Ti5VRh6 (space group Immm, #71) / GGA-PBEsol (remark: without LO-TO splitting) / highest-frequency Γ mode without LO–TO splitting 307 1/cm
BaRuPtO6 (space group P312), neutral O vacancy, 27-atom cell, from the pure elements / HSE (remark: doubtful: it includes the strain energy of another functional's geometry) / defect formation enthalpy ΔH_f 1.1 eV
BeAs2 (space group P21/c), neutral As vacancy (site 3 of 4), 48-atom cell / LDA (remark: doubtful: the moment doesn't fit the electron count, so bands are partly filled on this k-mesh) / net spin magnetic moment per cell 0.687 Bohr magnetons / largest single-site spin moment (m_max) 0.146 Bohr magnetons
Hf2MoPd (space group Fm-3m, #225), (110) surface, 4.6 Å film / GGA-PBEsol (remark: doubtful) / N(E) within ~0.2 eV of E_F 0.667 states/eV per atom
Ta4AuC2As (space group P-6m2) / HSE / calculated bandgap energy 0.0 eV
Ni5AuCu2In4 (space group P3m1, #156), Zn incorporated on the Cu sublattice (next to 3 Au, 5 In and 6 Ni), 1 in 6 / PBEsol+DMFT / long-time d-shell moment in the paramagnet (maximum over sites) 0.145 Bohr magnetons / largest instantaneous d-shell magnetic moment 0.969 Bohr magnetons
La4GePTe2 (space group P2/m, #10), neutral Te-on-P antisite defect, 32-atom cell / r²SCAN / N(E) within ~0.4 eV of E_F 0.346 states/eV per atom
SnGe2 (space group Imma, #74), (110) surface, 8.0 Å film, hydrogen-capped / r²SCAN / surface formation energy with respect to the bulk and H2 molecules 0.373 J/m²
RhPt2Zn (space group Cmmm, #65), Fe incorporated on the Rh sublattice, 1 in 8 / r²SCAN / a-axis lattice constant 5.528 Å / cell parameter along the b axis 7.537 Å / c-axis lattice parameter 2.752 Å / mean dopant-site bond length (CN = 12) 2.718 Å / relative variation of the volume per atom -0.136 %
Pd8Cu2In (space group C2/m), (100) surface, 19.8 Å film / PET-OMat-S (machine-learned potential) / surface energy 1.5 J/m²
ordered GaP0.875As0.125 (space group P3m1, #156) / HSE / calculated width of the largest electronic gap close to E_F 1.877 eV / calculated E_gap (HOMO-LUMO) 1.877 eV
Ba2Cu2HfS5 (space group C2/m, #12) / r²SCAN+rVV10 / enthalpy of formation -1.7 eV atom⁻¹
ordered Sn0.5Ge0.125Si0.375 (space group Amm2, #38), Al incorporated on the Ge sublattice, 1 in 4 / LDA (remark: doubtful: it includes the strain energy of another functional's geometry) / ΔE_sub 0.5 eV
ruthenium(IV) oxide (RuO2) (space group C2/m, #12) / HSE / N(E) within ~0.2 eV of E_F 0.311 states/eV per atom
TiNi2Te3 (space group P21/m, #11) / MVS / N(E) within ~0.4 eV of E_F 0.797 states/eV per atom
Na2ScSbSeS3 (space group Pm, #6) / PET-OMat-S+D3(BJ) (machine-learned potential) / B_0 49 GPa